Computed values

Within hybrid DFT (HSE06), a Ni_i center in C1 N4 Si2 (space group Aea2, orthorhombic) (remark: a lower state may be missing; this method missed its lab check) is found to have a highest stable charge of 2 e.